{"compound": "ordered Hf0.5Zr0.5O2", "space_group": "Pc, No. 7", "system": "hydrogen interstitial next to an aluminum-on-zirconium substitution, polar orthorhombic phase, Hf and Zr in alternate (001) planes, charge -2, atom: Hf with 1 H at 1.99 Å and 7 O at 2.03 to 2.36 Å, 2.0 Å from the defect", "method": "HSE06 ΔSCF on r²SCAN geometries", "remark": "such values missed their lab check, which had only other elements; the frozen core may make Hf's shifts 10 to 20% too large", "core-level Hf 4f binding-energy shift (relative to the perfect crystal) [eV]": -0.52}
{"compound": "amorphous HfO2 film on amorphous Al2O3", "system": "Hf atom (bonded to 1 H at 1.90 Å and 7 O at 2.00 to 2.73 Å; bonded to the added H; 1.1 Å into the amorphous HfO2 from the interface) at interstitial H (charge -1; 0.1 Å into the amorphous HfO2 from the interface) in a stack", "method": "PBEsol ΔSCF on HSE06 geometries", "remark": "atoms' shifts narrowly missed their lab check; one small model of the interface; includes a wider rearrangement of the stack; the frozen core made Hf's shifts 21% too large in test molecules", "core-level Hf 4f binding-energy shift (relative to the mean line inside the amorphous HfO2 without the defect) [eV]": -0.19, "initial-state part of the Hf 4f shift (relative to the mean line inside the amorphous HfO2 without the defect) [eV]": -0.22, "final-state (screening) part of the Hf 4f shift (relative to the mean line inside the amorphous HfO2 without the defect) [eV]": 0.03}